First-principles data

When IrOs₁₁Si₁₂ (No. 143) is calculated with r²SCAN, the formation energy is -0.4 eV/atom.
When BaSbO₃ (No. 148) is calculated with r2SCAN+rVV10, the formation energy is -2.3 eV/atom.